Computed values

When K2MgH3F [Immm] (+2% (001) biaxial strain) is calculated with DFT-r2SCAN, the computed lowest direct bandgap is 4.447 eV.

We ran HISS on MgZrIrIn [F-43m] (-3% uniaxial strain parallel to [110]) and found that its computed lowest direct bandgap is 1.938 eV.